Calculated properties

Formula & Space group & System & Functional & Remark & avg. 1NN radial relaxation around the defect (+ outward, − inward) [Å] & Maximum change in position of a host atom [Å] \\
\hline
AgBGeO4 & I-4 & Vac_Ge^{0} defect, 28-atom simulation cell & DFT-r2SCAN & - & 0.414 & 0.855 \\
CrRu2Co & P4/mmm & Ru_Co^{0} defect, 32-atom simulation cell & DFT-r2SCAN & doubtful & 0.024 & 0.040 \\
Hf2ZrNi4Sb4 & I-42m & Vac_Ni^{0} defect, 33-atom simulation cell & DFT-r2SCAN & - & -0.034 & 0.149 \\
NbCoAl & Amm2 & neutral Co vacancy (site 1 of 3), 36-atom cell & DFT-r2SCAN & - & -0.009 & 0.132 \\
KMgAuSe2 & P2/c & Mg_Au^{0} defect, 30-atom simulation cell & DFT-r2SCAN & - & -0.238 & 1.020 \\
ordered Hf0.6Zr0.4N & Cm & Vac_N^{0} defect (site 3 of 5), 30-atom simulation cell & DFT-r2SCAN & - & 0.102 & 0.143 \\
LuTaN2O & Pmc21 & Vac_N^{0} defect (site 1 of 3), 40-atom simulation cell & DFT-r2SCAN & - & 0.036 & 0.148 \\
ordered Sc0.5In0.375Al0.125N & R3m & Vac_Sc^{0} defect (site 2 of 4), 48-atom simulation cell & DFT-r2SCAN & - & 0.157 & 0.175 \\
V3Mo2Pd & P4/mmm & Va_Pd^{0} defect, 24-atom simulation cell & DFT-r2SCAN & - & -0.037 & 0.068 \\
Be4CoAl & F-43m & Be_Al^{0} defect, 48-atom simulation cell & DFT-r2SCAN & - & -0.032 & 0.042 \\
Co2AgCu2Al5 & Cm & Vac_Al^{0} defect (6-fold site), 30-atom simulation cell & DFT-r2SCAN & - & 0.015 & 0.170 \\
HfMoCr4 & F-43m & Vac_Mo^{0} defect, 24-atom simulation cell & DFT-r2SCAN & - & -0.005 & 0.113 \\
GaAlP2 & C2 & neutral Al vacancy (site 1 of 4), 32-atom cell & DFT-r2SCAN & - & -0.012 & 0.066 \\
YbIr2 & Fd-3m & neutral Yb vacancy, 24-atom cell & DFT-r2SCAN & - & -0.005 & 0.251 \\
Au6Cu & P4/mmm & neutral Au vacancy (12-fold site), 28-atom cell & DFT-r2SCAN & - & -0.068 & 0.090 \\
Ca3MgPd8 & P1 & Vac_Ca^{0} defect (next to 3 Ca, 1 Mg and 12 Pd), 36-atom simulation cell & DFT-r2SCAN & - & -0.139 & 1.621 \\
MgLaCuZn & F-43m & Cu_Mg^{0} defect, 32-atom simulation cell & DFT-r2SCAN & - & -0.057 & 0.067 \\
NaAgF2 & P63/mmc & Vac_Ag^{0} defect, 32-atom simulation cell & DFT-PBEsol & - & 0.063 & 0.720 \\
Mn2AgSnSe4 & I-42m & Vac_Mn^{0} defect, 32-atom simulation cell & DFT-PBEsol & - & -0.159 & 0.209 \\
Sr3Ta2TiO9 & P-3m1 & Vac_Sr^{0} defect (site 2 of 2), 30-atom simulation cell & DFT-r2SCAN & - & 0.042 & 0.154 \\
Zr3Co4Ge2Si2 & Immm & Co_Ge^{0} defect, 33-atom simulation cell & DFT-r2SCAN & - & -0.068 & 0.141 \\
Pd6AuSn12 & R-3 & neutral Au-on-Pd antisite, 38-atom cell & DFT-r2SCAN & - & 0.072 & 0.093 \\
Zr2AuC & P21/m & Vac_C^{0} defect, 32-atom simulation cell & DFT-r2SCAN & - & 0.080 & 0.133 \\
RaMn2O3 & C2/m & neutral Mn vacancy, 36-atom cell & DFT-HSE06 & - & 0.305 & 0.323 \\
Ca2AuZn4Si3 & P-4m2 & neutral Si vacancy (8-fold site), 30-atom cell & DFT-r2SCAN & - & -0.017 & 0.084 \\
ScRhPtZn & F-43m & Rh_Pt^{0} defect, 32-atom simulation cell & DFT-r2SCAN & - & -0.029 & 0.035 \\
Ca3Ag2Zn7 & C2/m & neutral Ca-on-Ag antisite, 36-atom cell & DFT-r2SCAN & - & 0.152 & 0.178 \\
Rh2AgGa2 & P4/mbm & Vac_Ga^{0} defect, 30-atom simulation cell & DFT-r2SCAN & - & -0.056 & 0.159 \\
Sr2CaGa2Ge2 & Immm & Vac_Ca^{0} defect, 35-atom simulation cell & DFT-r2SCAN & - & 0.034 & 0.114 \\
FeCo2 & R3m & Vac_Fe^{0} defect (6-fold site), 24-atom simulation cell & DFT-PBEsol & - & -0.554 & 0.748 \\
LaScNi2Sn2 & C2/m & Vac_Ni^{0} defect, 24-atom simulation cell & DFT-r2SCAN & - & 0.010 & 0.090 \\
La2ZnIn & P4/mmm & In_Zn^{0} defect, 32-atom simulation cell & DFT-r2SCAN & - & 0.093 & 0.094 \\